HfZrO4 (Pc), Ga on Hf's site next to Ta on Hf's site, polar orthorhombic phase, Hf and Zr in alternate (001) planes, charge -1, spin 1/2, about C1 symmetry, nucleus: Ta with 7 O at 1.98 to 2.33 Å, part of the defect and with the most spin
functional: HSE
remark: transition-metal guests' couplings missed their lab check; much of the isotropic part may be the PAW potential's error; the PAW potential made test molecules' isotropic parts too large; the orbital term is left out, and may be large; the isotropic part lacks core polarization; in a test radical the isotropic part was over 25% off the all-electron value
Fermi contact term of the ¹⁸¹Ta hyperfine coupling: -468 MHz